Task: estimate the RPBE//rev-vdW-DF2 result for CH3CH(CH3)O/Ti5Si3(0001), Si/Ti-terminated surface (1.44 nm² surface supercell) (remark: not checked against measurements; its magnetic state may differ from rev-vdW-DF2's).
Answer: adlayer formation energy per adsorbate at 2.1 nm⁻², from CH4(g), H2O(g) and H2(g) 1.02 eV

Q: What does RPBE//rev-vdW-DF2 give for an adlayer of atomic C on W(110) (1.14 nm² cell) (remark: lies above a mixture of thinner and denser layers in rev-vdW-DF2)?
A: The average formation energy per adsorbate with respect to CH4 and H2 gases, 5.3 adsorbates/nm² is 1.17 eV.

Q: What does r2SCAN+rVV10//rev-vdW-DF2 give for an adlayer of CHC on Mo(110) (1.12 nm² cell)?
A: The average formation energy per adsorbate with respect to CH4 and H2 gases, 0.9 adsorbates/nm² is 1.18 eV, the average formation energy per adsorbate with respect to CH4 and H2 gases, 1.8 adsorbates/nm² is 1.12 eV, the average formation energy per adsorbate with respect to CH4 and H2 gases, 2.7 adsorbates/nm² is 1.13 eV, the average formation energy per adsorbate with respect to CH4 and H2 gases, 3.6 adsorbates/nm² is 1.13 eV, the average formation energy per adsorbate with respect to CH4 and H2 gases, 4.5 adsorbates/nm² is 1.29 eV and the average formation energy per adsorbate with respect to CH4 and H2 gases, 5.3 adsorbates/nm² is 1.41 eV.

Q: What does rev-vdW-DF2 give for NH adsorbed on PtSi(011) with Si termination (axes b < a < c) (1.58 nm² surface supercell) (remark: not checked against measurements; the surface itself rearranges; may be far too high, as forms that rebuild the surface were set aside)?
A: The average formation energy per adsorbate with respect to NH3 and H2 gases, 10.1 adsorbates/nm² is 0.24 eV and the average formation energy per adsorbate with respect to NH3 and H2 gases, 13.3 adsorbates/nm² is 0.47 eV.

Task: estimate the optB88-vdW//rev-vdW-DF2 result for an adlayer of atomic N on Al-terminated D023-ZrAl3(110) (1.47 nm² surface supercell) (remark: not checked against measurements; the surface itself rearranges; may be far too high, as forms that rebuild the surface were set aside).
Answer: mean formation energy per adsorbate at 8.2 per nm², against N2(g) -1.45 eV and mean formation energy per adsorbate at 10.2 per nm², against N2(g) -1.42 eV

Task: estimate the optB88-vdW//rev-vdW-DF2 result for cyclopentadienyl on IrAl(110) with mixed Al–Ir termination (1.02 nm² surface supercell) (remark: not checked against measurements; lies above a mixture of thinner and denser layers in rev-vdW-DF2).
Answer: average formation energy per adsorbate with respect to CH4 and H2 gases, 2.9 adsorbates/nm² 5.04 eV

Q: What does r2SCAN+rVV10//rev-vdW-DF2 give for CsCl-type RuSi(110) slab with Ru/Si termination and a SiCl adsorbate layer (0.97 nm² surface supercell) (remark: not checked against measurements)?
A: The adlayer formation energy per adsorbate at 1.0 nm⁻², from SiH4(g), HCl(g) and H2(g) is -1.58 eV, the adlayer formation energy per adsorbate at 3.1 nm⁻², from SiH4(g), HCl(g) and H2(g) is -1.58 eV, the adlayer formation energy per adsorbate at 4.1 nm⁻², from SiH4(g), HCl(g) and H2(g) is -1.55 eV, the adlayer formation energy per adsorbate at 5.1 nm⁻², from SiH4(g), HCl(g) and H2(g) is -1.53 eV, the adlayer formation energy per adsorbate at 6.2 nm⁻², from SiH4(g), HCl(g) and H2(g) is -1.51 eV and the adlayer formation energy per adsorbate at 7.2 nm⁻², from SiH4(g), HCl(g) and H2(g) is -1.48 eV.

Q: What does RPBE//rev-vdW-DF2 give for H overlayer of adatoms on Si-terminated Mo3Si(110) (1.35 nm² surface supercell) (remark: not checked against measurements; the surface itself rearranges; at best metastable in rev-vdW-DF2)?
A: The mean formation energy per adsorbate at 23.6 per nm², against H2(g) is 0.07 eV.

Q: What does optB88-vdW//rev-vdW-DF2 give for the N(ad) layer on Sc/Si-terminated ScSi(010) (cell edges c < a < b) (1.16 nm² surface supercell) (remark: not checked against measurements; the surface itself rearranges; lies above a mixture of thinner and denser layers in rev-vdW-DF2; the thin slab's top layer has slid)?
A: The mean formation energy per adsorbate at 12.0 per nm², against N2(g) is -1.39 eV.

Q: What does optB88-vdW//rev-vdW-DF2 give for an adlayer of atomic P on Rh(111) (1.01 nm² cell) (remark: the surface itself rearranges)?
A: The average formation energy per adsorbate with respect to PH3 and H2 gases, 19.9 adsorbates/nm² is -0.64 eV.

Q: What does rev-vdW-DF2 give for an adlayer of TiCp on Si-terminated TiSi(210) (axes b < c < a) (1.95 nm² surface supercell) (remark: not checked against measurements; at best metastable in rev-vdW-DF2)?
A: The mean energy of formation per adsorbate from Ti(s), CH4(g) and H2(g) at 4.6 per nm² is 4.55 eV.

Q: What does RPBE//rev-vdW-DF2 give for atomic B adlayer on Ir(211) (1.09 nm² surface supercell) (remark: at best metastable in rev-vdW-DF2; lies above a mixture of thinner and denser layers in rev-vdW-DF2)?
A: The average formation energy per adsorbate with respect to BH3 and H2 gases, 7.3 adsorbates/nm² is -1.33 eV.

Q: What does optB88-vdW//rev-vdW-DF2 give for atomic O adlayer on Co(0001) (0.85 nm² surface supercell) (remark: not checked against measurements)?
A: The mean formation energy per adsorbate at 15.3 per nm², against O2(g) is -2.04 eV, the mean formation energy per adsorbate at 16.5 per nm², against O2(g) is -1.97 eV and the mean formation energy per adsorbate at 18.8 per nm², against O2(g) is -1.81 eV.

Q: What does RPBE//rev-vdW-DF2 give for an adlayer of atomic H on Cu(111) (0.9 nm² cell)?
A: The mean formation energy per adsorbate at 15.5 per nm², against H2(g) is -0.02 eV and the mean formation energy per adsorbate at 17.7 per nm², against H2(g) is 0.02 eV.

Task: estimate the rev-vdW-DF2 result for an overlayer of C atoms on ε-TaN(10-11) (N termination) (1.12 nm² surface supercell) (remark: not checked against measurements; the surface itself rearranges).
Answer: average formation energy per adsorbate with respect to CH4 and H2 gases, 8.9 adsorbates/nm² 2.80 eV, average formation energy per adsorbate with respect to CH4 and H2 gases, 9.8 adsorbates/nm² 2.84 eV, average formation energy per adsorbate with respect to CH4 and H2 gases, 10.7 adsorbates/nm² 2.90 eV and average formation energy per adsorbate with respect to CH4 and H2 gases, 11.6 adsorbates/nm² 3.06 eV

Q: What does optB88-vdW//rev-vdW-DF2 give for CHC/Ru(0001) (1.02 nm² surface supercell) (remark: at best metastable in rev-vdW-DF2)?
A: The average formation energy per adsorbate with respect to CH4 and H2 gases, 9.8 adsorbates/nm² is 3.24 eV.

Q: What does rev-vdW-DF2 give for an adsorbate layer of NH on Al3Ti(110) with Al termination (1.4 nm² surface supercell) (remark: not checked against measurements; lies above a mixture of thinner and denser layers in rev-vdW-DF2)?
A: The average formation energy per adsorbate with respect to NH3 and H2 gases, 6.4 adsorbates/nm² is -0.87 eV, the average formation energy per adsorbate with respect to NH3 and H2 gases, 8.6 adsorbates/nm² is -0.82 eV and the average formation energy per adsorbate with respect to NH3 and H2 gases, 10.7 adsorbates/nm² is -0.80 eV.

Q: What does r2SCAN+rVV10//rev-vdW-DF2 give for Cl overlayer of adatoms on Al-terminated RuAl(100) (1.07 nm² surface supercell) (remark: not checked against measurements; at best metastable in rev-vdW-DF2; a forced packing, past saturation; lies above a mixture of thinner and denser layers in rev-vdW-DF2)?
A: The mean formation energy per adsorbate at 13.0 per nm², against Cl2(g) is -1.63 eV.

Task: estimate the optB88-vdW//rev-vdW-DF2 result for O adlayer on MnP-structured RhSi(011), Si-terminated, indexed in the b < a < c axis setting (1.58 nm² surface supercell) (remark: not checked against measurements).
Answer: mean formation energy per adsorbate at 0.6 per nm², against O2(g) -2.38 eV

Task: estimate the RPBE//rev-vdW-DF2 result for an adsorbate layer of N(CH3)2 on Mo5Si3(110) with Si termination (1.01 nm² surface supercell) (remark: not checked against measurements).
Answer: adlayer formation energy per adsorbate at 1.0 nm⁻², from CH4(g), NH3(g) and H2(g) 1.82 eV, adlayer formation energy per adsorbate at 2.0 nm⁻², from CH4(g), NH3(g) and H2(g) 2.10 eV, adlayer formation energy per adsorbate at 3.0 nm⁻², from CH4(g), NH3(g) and H2(g) 2.04 eV, adlayer formation energy per adsorbate at 4.0 nm⁻², from CH4(g), NH3(g) and H2(g) 2.27 eV, adlayer formation energy per adsorbate at 5.0 nm⁻², from CH4(g), NH3(g) and H2(g) 2.46 eV and adlayer formation energy per adsorbate at 6.0 nm⁻², from CH4(g), NH3(g) and H2(g) 3.01 eV

Task: estimate the optB88-vdW//rev-vdW-DF2 result for the atomic Cl(ads) layer on ZrSi2(021) (Si-term., c < a < b) (0.92 nm² surface supercell) (remark: not checked against measurements; the surface itself rearranges; at best metastable in rev-vdW-DF2; may be far too high, as forms that rebuild the surface were set aside).
Answer: mean formation energy per adsorbate at 12.0 per nm², against Cl2(g) -1.83 eV

Task: estimate the optB88-vdW//rev-vdW-DF2 result for an adlayer of CHC on Al-terminated γ-TiAl(110) (1.37 nm² surface supercell) (remark: not checked against measurements).
Answer: average formation energy per adsorbate with respect to CH4 and H2 gases, 0.7 adsorbates/nm² 2.04 eV, average formation energy per adsorbate with respect to CH4 and H2 gases, 2.9 adsorbates/nm² 2.05 eV, average formation energy per adsorbate with respect to CH4 and H2 gases, 4.4 adsorbates/nm² 2.24 eV, average formation energy per adsorbate with respect to CH4 and H2 gases, 5.8 adsorbates/nm² 2.40 eV and average formation energy per adsorbate with respect to CH4 and H2 gases, 7.3 adsorbates/nm² 2.62 eV

Task: estimate the RPBE//rev-vdW-DF2 result for an adlayer of SiF on Si-terminated HfSi(210) (axes b < c < a) (1.07 nm² cell) (remark: not checked against measurements; lies above a mixture of thinner and denser layers in rev-vdW-DF2).
Answer: adlayer formation energy per adsorbate at 1.9 nm⁻², from HF(g), SiH4(g) and H2(g) -0.85 eV and adlayer formation energy per adsorbate at 5.6 nm⁻², from HF(g), SiH4(g) and H2(g) -0.99 eV

Q: What does r2SCAN+rVV10//rev-vdW-DF2 give for an adlayer of ScCp on Al/Sc-terminated Al3Sc(111) (2.03 nm² surface supercell) (remark: not checked against measurements; the surface itself rearranges; at best metastable in rev-vdW-DF2)?
A: The mean energy of formation per adsorbate from Sc(s), CH4(g) and H2(g) at 4.9 per nm² is 4.64 eV.